crystal & space group & functional & magnetic moment [μB per atom] \\
\hline
K$_3$NaBe$_2$F$_8$ & P-3m1 & r2SCAN meta-GGA & 0.00 \\
TcRh$_2$ & P-6m2 & GGA-PBEsol & 0.00 \\
YbNiZn & P-62m & GGA-PBE & 0.00 \\
LiOH & I4$_1$/acd & HSE06 hybrid DFT & 0.00 \\
CaSn$_2$ & P6$_3$mc & r2SCAN meta-GGA & 0.00 \\
K$_3$H$_2$(OH) & Cm & rev-vdW-DF2 & 0.00 \\
LuCoSi & Pnma & r2SCAN meta-GGA & 0.00 \\
SiO$_2$ & Pna2$_1$ & r2SCAN meta-GGA & 0.00 \\
CsCuS$_2$ & Cmcm & r2SCAN meta-GGA & 0.00 \\
Na$_2$Pd$_4$TlIn & P4/mmm & r2SCAN meta-GGA & 0.00 \\
PaNiTl & F-43m & r2SCAN meta-GGA & 0.00 \\
TlPaOCl$_4$ & C2/m & r2SCAN+rVV10 & 0.00 \\
MgGa$_2$Ge$_2$O$_8$ & P2$_1$ & r2SCAN meta-GGA & 0.00 \\
LiTi$_6$Nb$_3$O$_{20}$ & Cmm2 & r2SCAN meta-GGA & 0.00 \\
SbSBr & Pmmn & r2SCAN+D4 & 0.00 \\
AgO & Fm-3m & r2SCAN meta-GGA & 0.00 \\
UO$_2$F$_2$ & R-3m & r2SCAN+rVV10 & 0.00 \\
SrGe$_2$Br$_6$ & P2$_1$2$_1$2$_1$ & r2SCAN+rVV10 & 0.00 \\
Ag$_3$Sn & Pmm2 & r2SCAN meta-GGA & 0.00 \\
2H delafossite CuInO$_2$ & - & r2SCAN meta-GGA & 0.00 \\
TiMoBeGe & P2$_1$/m & r2SCAN meta-GGA & 0.00 \\
Pb2BiBrCl6 & Immm & r2SCAN+rVV10 & 0.00 \\
pilsenite (Bi$_4$Te$_3$) & - & r2SCAN+D4 & 0.00 \\
KZnAsO$_4$ & Cc & r2SCAN meta-GGA & 0.00 \\
HfGa2 & Imma & r2SCAN meta-GGA & 0.00 \\
Ba$_3$Ni$_2$As$_2$H$_4$ & I4/mmm & r2SCAN meta-GGA & 0.00 \\
ferroelectric LiTaO3 & R3c & PBE0 & 0.00 \\
CsBF$_4$ & F-43m & DFT-LDA & 0.00 \\
Rh$_2$IrZnAl$_2$ & P4/mmm & r2SCAN meta-GGA & 0.00 \\
Cs$_2$MnCl$_6$ & Fm-3m & r2SCAN+rVV10 & 0.00 \\
Ag$_2$Te$_3$ & C2/c & r2SCAN+rVV10 & 0.00 \\
Ca$_2$MnCdSb$_2$F$_2$ & P-4m2 & r2SCAN meta-GGA & 0.00 \\